DFT results

formula; space group; method; average volume per atom [Å³/atom]
trigonal Zn3S2Se; P3m1; PBE+D3(BJ); 20.5